Calculated properties

Crystal; Symmetry; Theory; rms vibrational amplitude of beryllium in the c direction at 298 K [Å]; Root mean square atomic displacement (Be, ⊥ c, 298 K) [Å]; rms vibrational amplitude of gallium in the c direction at 298 K [Å]; Root mean square atomic displacement (Ga, ⊥ c, 298 K) [Å]; rms vibrational amplitude of aluminum in the c direction at 298 K [Å]; Root mean square atomic displacement (Al, ⊥ c, 298 K) [Å]
tetragonal BeGaAlSe₄; I-4, tetragonal; r2SCAN meta-GGA; 0.101; 0.108; 0.096; 0.092; 0.096; 0.091